Simulation summary

When a surface Al atom (bonded to 3 O, and to O of the adsorbate; 0.3 Å above the adsorbate-free surface's top heavy atom) beside intact adsorbed H2O on pristine α-Al₂O₃(0001) (coverage 0.73 per nm²) is calculated with HSE06 ΔSCF on r2SCAN+rVV10 geometries (remark: its calibration, in a metal, may not carry over), the binding energy Eb of the aluminum 2p3/2 level with respect to the vacuum level of the surface without adsorbates (calibrated to one measured line) is 78.73 eV.